TlGaSeTe [P-3m1] was studied in LDA (remark: doubtful: it includes the strain energy of another functional's geometry), where its ΔHf equals -0.20 eV/atom.
Within PBE+D3(BJ), Hf2SeS3 [No. 164] is found to have a ΔHf of -1.60 eV/atom.